Computed values

Q: What does r2SCAN+rVV10 give for a trilayer with WS2 outer layers and a MoS2 middle layer, arranged AbA CaC AcA starting from the lowest layer (sites lettered from the bottom, anions in capitals, strained to a common lattice) (remark: not checked against measurements)?
A: The sheet density of electrons donated by layer 1 to layer 2 above is -0.78 ×10¹² cm⁻² and the sheet density of electrons donated by layer 2 to layer 3 above is -0.84 ×10¹² cm⁻².